{"compound": "amorphous InGaZnO₄ quenched at 270 K/ps", "system": "O atom (bonded to 3 In and 1 Zn; 3.41 Å from the defect) at interstitial H (charge +1; as a hydroxyl; nearest metals Zn at 2.3 Å, Zn at 2.6 Å, In at 2.7 Å, Ga at 2.7 Å and Zn at 2.7 Å)", "method": "r2SCAN", "remark": "such values missed their lab check; a learned potential made the glass", "quadrupole coupling C_Q of ¹⁷O [MHz]": -1.65, "field-gradient asymmetry η": 0.32}
{"compound": "an intermediate of the gas-phase ligand exchange ReCl5 + AlH(CH3)2 → ReHCl4 + Al(CH3)2Cl", "system": "triplet, with both the old and the new bonds, off the path", "method": "ωB97M-V//ωB97X-D3(BJ)", "remark": "not checked against measurements; strong spin-orbit coupling is left out", "enthalpy at 298 K relative to the separated reactants [kJ/mol]": -164.8}
{"compound": "aluminum vacancy (V_Al) in the vicinity of the Al₂O₃/Al₀.₂₅Ga₀.₇₅N(0001) interface", "system": "3.4 Å into the Al0.25Ga0.75N from interface 1, the Ga face, (0001), of Al0.25Ga0.75N against Al2O3, at a site bonded to 4 N", "method": "HSE06", "remark": "one site in one model", "net spin moment (charge state -3) [μB]": 0.00, "shortest distance across the vacancy, N-N (charge state -3) [Å]": 3.50}
{"compound": "amorphous In-Ga-Zn oxide (In:Ga:Zn = 5:1:3)", "system": "Ga atom (bonded to 4 O at 1.86 to 1.89 Å), defect-free, quenched sample 6", "method": "r2SCAN with semicore states", "remark": "such values missed their lab check; a learned potential made the glass", "quadrupole coupling C_Q of ⁷¹Ga [MHz]": -9.9}
{"compound": "SiC (silicon carbide)", "space_group": "F-43m, #216", "system": "Ge_Si substitutional defect at a 90° Shockley partial with C core, Burgers vector 1/6⟨112⟩, line along ⟨110⟩, glide plane (111), core structure: glide set, with the double-period reconstruction, one defect per 12.3 Å of line", "method": "HSE06 on r2SCAN geometries", "remark": "not checked against measurements", "most stable charge state (at the core, Fermi level at mid-gap) [e]": 0.00, "most stable charge state (in the bulk, Fermi level at mid-gap) [e]": 0.00}
{"compound": "otherwise adsorbate-free GaP(001)-2×4 with cation–anion mixed dimers", "system": "reaction AsH2C(CH3)3(g) + CH3* → AsHC(CH3)3* + CH4(g) (exchange with a surface group; the molecule's H atom bonds to the surface group's C atom, and the rest of the molecule stays on the surface) at a surface Ga atom, a neighbouring P bears H, 2.36 nm² cell", "method": "HSE06-D3(BJ)//r2SCAN+rVV10", "remark": "not checked against measurements; the barrier may be largely the molecule's release from another site", "activation barrier (from the adsorbed state) [eV]": 1.95, "transition-state energy (relative to the separated reactants) [eV]": 0.75, "reverse barrier (from the adsorbed products) [eV]": 2.28}
{"compound": "a-Ga-Zn-O (cation ratio Ga:Zn = 1:5)", "system": "O atom (bonded to 4 Zn at 1.90 to 1.98 Å), defect-free, quenched sample 4", "method": "LAK on r2SCAN geometries", "remark": "such values missed their lab check; a learned potential made the glass", "quadrupole coupling C_Q of ¹⁷O [MHz]": -1.71}
{"compound": "wurtzite zinc(II) oxide", "space_group": "P6₃mc, #186", "system": "magnesium–copper defect pair (Mg(Zn)–Cu(Zn)), charge +1, spin 1, about C1 symmetry, nucleus: Cu with 4 O at 1.89 to 1.90 Å, part of the defect and with the most spin", "method": "HSE06", "remark": "transition-metal guests' couplings missed their lab check; the orbital term is left out, and may be large", "axial ⁶³Cu hyperfine coupling b (A∥ = a + 2b) [MHz]": 41.8}
{"compound": "gaseous In(SH)", "system": "name: (sulfanyl)indium", "method": "G0W0@ωB97X-D3(BJ)//ωB97X-D3(BJ)", "binding energy of occupied level 1 (counted from the highest, with levels of like energy grouped) [eV]": 8.5}
{"compound": "α-bismuth(III) telluride", "system": "hafnium substituting for bismuth (Hf(Bi))", "method": "r2SCAN+rVV10", "distance from the Hf atom to its nearest neighbour, Te (charge +1) [Å]": 2.91, "displacement of the Hf atom from the lattice site (charge +1) [Å]": 0.22}
{"compound": "uncovered (0001) surface of the hexagonal phase of La₂O₃", "system": "ordered monolayer of the thiol C12H26S (R-SH → RS* + H*, R = dodecyl, H* on a surface anion), 2.99 molecules per nm², 2 per cell", "method": "rev-vdW-DF2", "remark": "includes a rearrangement of the surface", "number of gauche bonds in the tails [per cell]": 0, "mean number of bonds to the surface [per molecule]": 2.5, "mean bond length from the molecule's S to the surface's La [Å]": 3.07}
{"compound": "one adsorbed Nb atom on an Ir(111) substrate", "method": "transition-state theory on RPBE with r2SCAN+rVV10's prefactor", "remark": "the same calculation in r2SCAN+rVV10 missed its lab check on barriers", "rate per path of hopping in the easiest direction (25 °C) [s⁻¹]": 20000, "rate per path of hopping in the easiest direction (100 °C) [s⁻¹]": 880000, "rate per path of hopping in the easiest direction (250 °C) [s⁻¹]": 6.6e+07, "rate per path of hopping in the easiest direction (400 °C) [s⁻¹]": 7.3e+08}
{"compound": "gaseous IF2", "system": "name: iodine difluoride", "method": "binary-encounter-Bethe (BEB) theory on G0W0 levels//ωB97X-D3(BJ)", "remark": "not checked against measurements", "total electron-impact ionization cross section at 12 eV [Å²]": 0.0819, "total electron-impact ionization cross section at 15 eV [Å²]": 0.540, "total electron-impact ionization cross section at 20 eV [Å²]": 1.89, "total electron-impact ionization cross section at 30 eV [Å²]": 4.02, "total electron-impact ionization cross section at 50 eV [Å²]": 6.04, "total electron-impact ionization cross section at 70 eV [Å²]": 6.71}
{"compound": "a-Ga-Zn-O (cation ratio Ga:Zn = 1:2)", "system": "Zn atom (neighbours O at 1.97, 2.02, 2.03 and 2.10 Å; nearest metal Ga at 2.86 Å; 3.79 Å from the defect) at an O vacancy (charge +2; the missing O was bonded to 1 Ga and 3 Zn; nearest metals Ga at 2.1 Å, Zn at 2.4 Å, Zn at 2.4 Å, Zn at 2.6 Å and Zn at 3.3 Å)", "method": "HSE06 on r2SCAN geometries", "remark": "such values missed their lab check; a learned potential made the glass; includes a lasting rearrangement of the glass", "quadrupole coupling C_Q of ⁶⁷Zn [MHz]": 18.3, "field-gradient asymmetry η": 0.67}
{"compound": "intermetallic Cu₂Al₃", "space_group": "P-3m1, #164", "system": "unsupported Ø 0.43 nm nanowire with [0001] axial orientation, made, 5 atoms per repeat, as Al3Cu2", "method": "r2SCAN", "density of states at the Fermi level [states/(eV atom)]": 0.625}
{"compound": "m-zirconium dioxide", "system": "vacancy–niobium defect pair (v(O)–Nb(Zr)), charge 0, spin 1/2, on the O site with 4 Zr at a mean 2.21 Å, about C1 symmetry, nucleus: Zr with 6 O at 2.04 to 2.25 Å, 3.46 Å from the atom with the most spin", "method": "DD-PBE0 on HSE06 geometries", "net spin on the atom (in its Voronoi cell) [electrons]": 0.005}
{"compound": "HfO₂/SiO₂ gate stack on Si(001)", "system": "O atom (bonded to 1 B at 1.36 Å and 1 Si at 1.67 Å with an angle of 136°; bonded to the added B; 0.3 Å into the Si from the Si/SiO2 interface at the channel's upper face) at a Si dangling bond (backed by two Si and one O) with B in place of the Si (charge 0; 1.0 Å into the Si from the Si/SiO2 interface at the channel's upper face) in a stack", "method": "HSE06", "remark": "one small model of the interface", "intrinsic-atomic-orbital (IAO) charge of O (ground state) [e]": -0.63}
{"compound": "Ti₃AlC(001)/m-HfO₂(001)/Ti₃AlC(001) stack", "system": "O atom (bonded to 3 Hf at 2.01 to 2.22 Å; 2.5 Å from the defect's centre; 4.9 Å into the monoclinic HfO2(001) from the electrode's outer plane) at F on O's site (2.7 Å into the monoclinic HfO2(001) from the electrode's outer plane) in a stack", "method": "LAK ΔSCF on r2SCAN geometries", "remark": "atoms' shifts narrowly missed their lab check; one small model of the interface; atoms move off their sites; the stack's own moments are left out", "core-level O 1s binding-energy shift (relative to the same atom without the defect) [eV]": -0.36}
{"compound": "zinc-blende AlAs", "space_group": "F-43m", "system": "Zn on Al's site, in its lowest form at each charge", "method": "HSE06", "remark": "not checked against measurements", "change in formation energy at a hydrostatic volume change of -1.5% (charge -1, Fermi level at the valence band top) [meV]": 6, "change in formation energy at a hydrostatic volume change of +1.5% (charge -1, Fermi level at the valence band top) [meV]": -8, "change in formation energy at -2% biaxial strain in the (001) plane in the most favourable orientation (charge -1, Fermi level at the valence band top) [meV]": -70, "change in formation energy at +2% biaxial strain in the (001) plane in the most favourable orientation (charge -1, Fermi level at the valence band top) [meV]": -140, "change in formation energy at -1% strain under uniaxial stress along [110] in the most favourable orientation (charge -1, Fermi level at the valence band top) [meV]": -60, "change in formation energy at +1% strain under uniaxial stress along [110] in the most favourable orientation (charge -1, Fermi level at the valence band top) [meV]": -34}
{"compound": "interstitial Fe atom in organosilicate glass (SiCOH) with CH3:Si = 1:1", "system": "charge 0, mean over cells' lowest sites", "method": "HSE06 on r2SCAN geometries", "remark": "not checked against measurements; the glass is a bond-switching model", "solution energy (against a free Fe atom) [eV]": -0.81}
{"compound": "H–Ge(111) (one Ge–H bond per surface Ge)", "system": "band of the antisymmetric Mo-O stretch of O bonded to Mo (one mode per cell) at the reacting site after the step Ge-H* + MoO2Cl2 → Ge-MoO2Cl* + HCl, 1.2 nm² cell", "method": "PBEsol", "remark": "not checked against measurements; the product may have lower forms", "infrared intensity (per cell, field normal to the surface) [km/mol]": 0.0}
{"compound": "Si (silicon)", "space_group": "Fd-3m, #227", "system": "La_i at the 90° Shockley partial, Burgers vector 1/6⟨112⟩, line along ⟨110⟩, glide plane (111), core structure: glide set, with the single-period reconstruction, one defect per 15.4 Å of line", "method": "r2SCAN", "remark": "this method missed its lab check; the clean core has a lower form, which was corrected for", "binding energy to the dislocation (positive if they attract, Fermi level 0.08 eV above the valence band) [eV]": 2.96, "binding energy to the dislocation (positive if they attract, Fermi level 0.59 eV above the valence band) [eV]": 2.64}
{"compound": "0.5 ML O(3-fold hollow)/W(110)-(2×1)", "system": "surface W atom (bonded to 2 O and 10 W, and to C of the adsorbate; 1.2 Å below the adsorbate-free surface's top heavy atom) beside reacted Mo(CO)6 (split into C5MoO5 (on O) and CO (on W)), coverage 0.88 per nm²", "method": "RPBE ΔSCF on r2SCAN+rVV10 geometries", "remark": "its lab check passed, but had no case like this; other products may be lower", "core-level W 4f7/2 binding energy (from the Fermi level, calibrated to one measured line) [eV]": 31.68, "core-level W 4f7/2 binding-energy shift (relative to the substrate's own line) [eV]": 0.29}
{"compound": "wurtzite ZnS with Cd on 8.33% of the cation sites", "system": "stress-free, one quasi-random Zn44Cd4S48 cell, single domain", "method": "r2SCAN+rVV10", "remark": "not checked against measurements", "piezoelectric constant e33 [C/m²]": 0.24, "piezoelectric constant e31 [C/m²]": -0.18, "piezoelectric constant e15 [C/m²]": -0.14, "piezoelectric constant e31,f of a clamped film [C/m²]": -0.26}
{"compound": "a-SiO₂ (4.1 OH/nm²)", "system": "reaction O-H* + O-Al(OiPr)2* → (O)2Al(OiPr)* + iPrOH (later ligand exchange; following O-H* + Al(OiPr)3 → O-Al(OiPr)2* + iPrOH; the grafted Al is bonded to one O and one OH of the surface), 1.45 nm² cell", "method": "HSE06-D3(BJ)//r2SCAN+rVV10 with a CCSD(T) cluster correction", "remark": "r2SCAN+rVV10 missed its lab check on barriers; one patch of a glass that a learned potential made", "activation barrier [eV]": 0.19, "reverse barrier (from the adsorbed products) [eV]": 0.40, "overall barrier (largest rise from any state to a later one, desorption included) [eV]": 1.89}
{"compound": "Mo(N(CH₃)₂)4(NH₃)* → Mo(N(CH₃)₂)4* + NH₃* on Mo/N-terminated β-Mo₂N(001)", "method": "harmonic transition-state theory on RPBE//rev-vdW-DF2", "remark": "the program warned about an electronic state; the barrier may be far too high, as the path may not begin at the reactant's lowest pose; no saddle, as the path falls straight to the products; further bonds break past the saddle", "log10 of the backward rate constant in s⁻¹ (300 °C, per site at unit coverages)": -2.0}
{"compound": "thermal ALD of NiSi on Ni/Si-terminated NiSi(010) (axes b < a < c) from Ni(Me-amd)2, then SiH2I2", "system": "doses: 10 Pa for 2 s then 100 Pa for 10 s, with 5 s purges, Me-amd: N,N'-dimethylacetamidinate", "method": "a mean-field microkinetic model on rev-vdW-DF2 (worse than guessing on published processes)", "remark": "this model missed its lab check; growth from the precursor alone may be false; the precursor already loosens a ligand as it lands; the model has no sink for the precursor's carbon, so any that stays limits growth; some by-products' volatility is assumed; saturation is unsure, as dense layers rebuild the surface; by-products leave only because the model's crowding weakens their binding; self-limited growth, with solid Si3N4 favoured; the amount may depend on the film's assumed reach", "net Ni growth per cycle (200 °C) [atoms/nm²]": 12, "net Si growth per cycle (200 °C) [atoms/nm²]": 12}
{"compound": "anatase titania", "system": "yttrium–magnesium defect pair (Y(Ti)–Mg(Ti)), charge -1", "method": "r2SCAN", "Bader charge of O (one atom 3.0 Å from the defect's centre) [e]": -1.20, "Bader charge of O (one atom 3.2 Å from the defect's centre) [e]": -1.20, "Bader charge of Ti (mean over 2 atoms 3.4 Å from the defect's centre) [e]": 2.32, "Bader charge of O (one atom 3.7 Å from the defect's centre) [e]": -1.20, "Bader charge of O (one atom 4.1 Å from the defect's centre) [e]": -1.19, "Bader charge of O (one atom 5.9 Å from the defect's centre) [e]": -1.13}
{"compound": "antipolar orthorhombic ZrO₂ (Pbca) with 6.25% of the cations replaced by Sc and 3.12% of the anions by H", "system": "stress-free, one quasi-random Zr30Sc2O62H2 cell", "method": "PBEsol", "remark": "not checked against measurements", "theoretical band gap (counting any defect levels) [eV]": 3.69}
{"compound": "bimolecular oxidative-addition reaction between MoI₄(g) and H₂O(g) producing MoH(OH)I₄(g)", "method": "PBE0-D3(BJ)//ωB97X-D3(BJ)", "remark": "the same calculation in ωB97M-V missed its lab check on transition metals' reaction enthalpies", "reaction enthalpy at 298 K [kJ/mol]": 101.3}
{"compound": "interstitial hydrogen near the interface between amorphous La₂O₃ and the underlying amorphous SiO₂", "system": "1.6 Å into the amorphous La2O3 from interface 2, bonded to 1 La + 1 O at charge +1, bonded to 4 La at charge -1", "method": "HSE06", "remark": "one site in one model; a metastable level; includes a wider rearrangement of the stack; the H stays a proton, with its electrons on the stack's own atoms; not converged with the cell's size; its depth differs with its charge; this method missed its lab check", "transition level above valence band of amorphous La2O3 (0/-1) [eV]": 2.24, "transition level below conduction band of amorphous La2O3 (0/-1) [eV]": 2.48, "transition level above valence band of amorphous SiO2 (0/-1) [eV]": 4.38, "transition level below conduction band of amorphous SiO2 (0/-1) [eV]": 3.09}
{"compound": "amorphous In-Ga-Zn oxide (In:Ga:Zn = 2:3:1)", "system": "O atom (bonded to 3 Ga; 2.57 Å from the defect) at an O vacancy holding one H (charge +1; as H on metal; the missing O was bonded to 1 In, 2 Ga and 1 Zn; nearest metals Ga at 2.0 Å, Zn at 2.1 Å, In at 2.3 Å, Ga at 2.4 Å and Ga at 3.4 Å)", "method": "r2SCAN", "remark": "not checked against measurements; a learned potential made the glass; includes a lasting rearrangement of the glass; without the cell's charged background, about 0.2 eV higher per unit of positive charge; with the core hole its sign may differ", "initial-state O 1s binding-energy shift (relative to its element's mean in the defect-free film) [eV]": 0.56, "initial-state O 1s binding-energy shift (relative to the same atom without the defect) [eV]": -0.26}